SrMg5Te2Se4 (C2, #5) by PET-OMAD-S+D3(BJ) (machine-learned potential) -> transverse speed of sound in a polycrystal 2.742 km/s, elastic Debye temperature 320.5 K
KHgTlTe (F-43m, #216) by r²SCAN -> hole mass (harmonic mean over directions) 1.064 m_e
SrAlNbO5 (C2/c, #15), Sn_{Al}, 1-in-4 replacement by GGA-PBEsol -> computed widest gap near the Fermi level 2.560 eV, computed gap between filled and empty levels 0.000 eV
MgLa2Co2 (C2/m) by HSE -> computed band gap 0.0 eV
NaRhSe2 (R3m) by PET-OMat-S (machine-learned potential) -> bulk modulus 58 GPa
MgLaNiAl (Cmc21, #36) by r2SCAN-L -> density of states within about 0.2 eV of the Fermi level 0.401 states/eV per atom
Hf4Zr2S3 (P-1) by HSE -> computed band gap 0.0 eV
CsRbHOCl (Cm, #8) by r²SCAN -> formation energy -1.7 eV per atom